Calculated properties

When MgLa2CoC (space group P4/mmm, tetragonal) (at 8 gigapascals) is calculated with DFT-r2SCAN, the atomic volume is 20 A^3/atom.
We ran PET-MAD-S 1.6 (machine-learned potential) on BaPbPCl (space group R3m, rhombohedral) and found that its formation energy from the elements is -1.4 eV per atom.